Simulation summary

OFR2 predicts that KAuS3 (C2/c) has a hole mass (harmonic mean over directions) of 1.316 m_e.